First-principles data

r2SCAN shifted to the HSE06 gap predicts that RbLiBiF6 (P-31c) has a birefringence at long wavelengths of 0.120, a birefringence at 589 nm of 0.157 and an onset of direct absorption at 1 per μm of 1.60 eV. r2SCAN shifted to the HSE06 gap gives Fr3BiF7 (#8) a birefringence at long wavelengths of 0.056, a birefringence at 589 nm of 0.038 and an onset of direct absorption at 1 per μm of 1.47 eV.